First-principles data

formula, space group, system, functional, result
Sn3SiGe4, Cm, +3% uniaxial strain along [001], DFT-r2SCAN, maximum distance from Ge to its first-shell neighbors 2.660 Å; average transverse strain -0.645 %
La3CuGe3, Imm2, -2% biaxial strain in the (001) plane, DFT-r2SCAN, maximum distance from Ge to its first-shell neighbors 2.611 Å; out-of-plane strain normal to (001) 1.257 %
Zr3Co4Ge4, Immm, -1.6% biaxial strain in the (001) plane, DFT-r2SCAN, maximum distance from Ge to its first-shell neighbors 2.844 Å; out-of-plane strain normal to (001) 1.008 %
Ru5Ge, P2/m, +2% uniaxial strain along [010], DFT-r2SCAN, maximum distance from Ge to its first-shell neighbors 2.756 Å; average transverse strain -0.690 %
C54 TiGe2, Fddd, +0.5% biaxial strain in the (001) plane, DFT-r2SCAN, maximum distance from Ge to its first-shell neighbors 2.933 Å; out-of-plane strain normal to (001) -0.194 %
Sr2Ru4Ge2AsP, Amm2, -, DFT-r2SCAN, maximum distance from Ge to its first-shell neighbors 2.436 Å
thortveitite-type Sc2Ge2O7, -, -0.75% biaxial strain in the (100) plane, DFT-HSE06, maximum distance from Ge to its first-shell neighbors 1.754 Å; out-of-plane strain normal to (100) 0.728 %
Cu2HgGeTe2SSe, Cm, +1.2% uniaxial strain along [001], DFT-r2SCAN, maximum distance from Ge to its first-shell neighbors 2.607 Å; average transverse strain -0.368 %
CaIrO3-type MgGeO3, -, +1% biaxial strain in the (010) plane, DFT-r2SCAN, maximum distance from Ge to its first-shell neighbors 1.915 Å; out-of-plane strain normal to (010) -0.417 %
AuGeAs2, C2/m, +0.75% biaxial strain in the (010) plane, DFT-PBEsol, maximum distance from Ge to its first-shell neighbors 2.792 Å; out-of-plane strain normal to (010) -0.807 %
Sn7Ge, Cm, at 2 GPa, DFT-r2SCAN, maximum distance from Ge to its first-shell neighbors 2.688 Å; volume strain εV -3.961 %
Cs2GeP2, Ibam, -, DFT-HSE06, maximum distance from Ge to its first-shell neighbors 2.362 Å
La2ZrScGe2, Immm, at 8 GPa, DFT-r2SCAN, maximum distance from Ge to its first-shell neighbors 3.159 Å; volume strain εV -9.888 %
SiGe, Pmma, at 2 GPa, DFT-r2SCAN, maximum distance from Ge to its first-shell neighbors 2.420 Å; volume strain εV -2.217 %
ZrSi2CGe2, Imm2, -1.5% biaxial strain in the (100) plane, DFT-r2SCAN, maximum distance from Ge to its first-shell neighbors 2.431 Å; out-of-plane strain normal to (100) 2.171 %
Ge2SSe3, Cm, -2.4% biaxial strain in the (001) plane, r2SCAN+D3(BJ), maximum distance from Ge to its first-shell neighbors 2.357 Å; out-of-plane strain normal to (001) 0.935 %
GeSi3C3Sn, Cm, +1% biaxial strain in the (010) plane, DFT-r2SCAN, maximum distance from Ge to its first-shell neighbors 2.449 Å; out-of-plane strain normal to (010) -0.399 %